Computed values

Q: What does r²SCAN+U give for neutral v(Ni) in MgNi₄O₈ (R3̄m) (Wyck. 3b, frac. coords. 0 0 0.5, Ni-rich environment)?
A: The total magnetic moment change ΔM is 0.0 Bohr magnetons.

Task: estimate the DFT (r2SCAN) result for a Zn₃Sn₂O₇(100) slab (Cmc2₁) (ZnO-terminated, with O beneath).
Answer: E_surf 1.17 J/m2

Task: estimate the DFT (r2SCAN) result for Si migration by the interstitial mechanism in WS2 (P63/mmc) (bulk 2H, charge 0).
Answer: energy barrier for migration within the (0 0 1) plane 0.69 eV and upper bound on the 3D migration barrier 2.66 eV

Q: What does r²SCAN+rVV10 give for an antifluorite K₂Te(331) slab (K-terminated, with Te beneath)?
A: The E_surf is 0.27 J/m2.